| crystal | space group | case | theory | result |
|---|---|---|---|---|
| KAlMo2O8 | P-3m1 | -1.2% equibiaxial strain in (0001) | DFT (PBE) | volume 16 Å³/atom |
| Ni2ZnGa | Pmm2 | +0.75% uniaxial strain along [001] | DFT (PBE) | maximum first-shell bond length around gallium 2.991 Å; average lateral strain -0.340 % |
| ordered AlP0.5As0.5 | R3m | - | DFT (PBEsol) | volume 22 Å³/atom |
| AgPb | Pm-3m | - | MACE-MPA-0 (machine-learned potential) | modulus of rigidity (Hill average) 4.22 GPa; E_Hill 12.26 GPa; C11 45.71 GPa; C12 43.97 GPa; C44 10.25 GPa; polycrystalline Poisson's ratio ν (Hill average) 0.454 |